CsBaTa3Ru8In2Sn5 (Pmm2) was studied in r2SCAN+rVV10 (remark: the magnetic order is undecided), where its maximum local moment m_max equals 0.08 μB.

Within r2SCAN meta-GGA, the Fe-Co-Cu compound Fe3CoCu2 (Pmma, orthorhombic) (remark: the magnetic order is undecided) is found to have a maximum local moment m_max of 2.98 μB, a net magnetization of 0.00 T, a spin polarization ratio at the Fermi energy (absolute value) of 0.00 % and a magnetic energy difference ΔE = E_other − EFM (lowest-energy other order) of -2 meV per magnetic atom.

BaCuB2O5 (C2, monoclinic) was studied in r2SCAN meta-GGA (remark: the magnetic order is undecided), where its maximum local moment m_max equals 0.67 μB, its net magnetization equals 0.10 T and its magnetic energy difference ΔE = E_other − EFM (lowest-energy other order) equals 0.0 meV per magnetic atom.

CuMn15Se15At (Cm) was studied in HSE06 hybrid DFT, where its maximum local moment m_max equals 4.39 μB, its net magnetization equals 0.00 T and its magnetic energy difference ΔE = E_other − EFM (lowest-energy other order) equals -86 meV per magnetic atom.

Within r2SCAN meta-GGA, Mn5AlB6 (P21/m) is found to have a maximum local moment m_max of 2.11 μB, a net magnetization of 1.08 T, a spin polarization ratio at the Fermi energy (absolute value) of 17 % and a magnetic energy difference ΔE = E_other − EFM (lowest-energy other order) of 19 meV per magnetic atom.

Within DFT (PBEsol), V17S32 (vanadium sulfide) (C2/m, monoclinic) (remark: the magnetic order is undecided) is found to have a maximum local moment m_max of 1.15 μB, a net magnetization of 0.02 T, a spin polarization ratio at the Fermi energy (absolute value) of 6 % and a magnetic energy difference ΔE = E_other − EFM (lowest-energy other order) of -4 meV per magnetic atom.

Within HSE06 hybrid DFT, Cu2Sc2O5 (Pna21) (remark: the magnetic order is undecided) is found to have a maximum local moment m_max of 0.72 μB, a net magnetization of 0.00 T and a magnetic energy difference ΔE = E_other − EFM (lowest-energy other order) of 0.0 meV per magnetic atom.

Within r2SCAN meta-GGA, CrGe2 (chromium germanide) (I4/mcm, tetragonal) is found to have a maximum local moment m_max of 2.50 μB, a net magnetization of 0.00 T, a spin polarization ratio at the Fermi energy (absolute value) of 0.00 % and a magnetic energy difference ΔE = E_other − EFM (lowest-energy other order) of -163 meV per magnetic atom.

Within r2SCAN meta-GGA, the Ni-Au-Al compound Ni43Au14Al2 (P-3, trigonal) (remark: the magnetic order is undecided) is found to have a maximum local moment m_max of 0.81 μB, a net magnetization of 0.46 T, a spin polarization ratio at the Fermi energy (absolute value) of 66 % and a magnetic energy difference ΔE = E_other − EFM (lowest-energy other order) of 0.0 meV per magnetic atom.

Mg2VO4 (P4122) was studied in r2SCAN meta-GGA, where its maximum local moment m_max equals 0.78 μB, its net magnetization equals 0.16 T and its magnetic energy difference ΔE = E_other − EFM (lowest-energy other order) equals 1 meV per magnetic atom.

Within r2SCAN+rVV10, RbGdZnSe3 (rubidium gadolinium zinc selenide) (Cmcm, orthorhombic) is found to have a maximum local moment m_max of 6.98 μB, a net magnetization of 0.00 T and a magnetic energy difference ΔE = E_other − EFM (lowest-energy other order) of -2 meV per magnetic atom.

Within r2SCAN meta-GGA, TcPt4 (I4/m) is found to have a maximum local moment m_max of 0.69 μB, a net magnetization of 0.00 T, a spin polarization ratio at the Fermi energy (absolute value) of 0.00 % and a magnetic energy difference ΔE = E_other − EFM (lowest-energy other order) of -9.9 meV per magnetic atom.